Computed values

SevenNet-l3i5 (machine-learned potential) run on filled skutterudite Fe4NaSb12, +4.5% (001) biaxial strain finished: volume = 24.4 Å^3/atom
MACE-MPA-0 (machine-learned potential) run on AlBiO3 (space group No. 25), at 3 GPa finished: volume = 12.5 Å^3/atom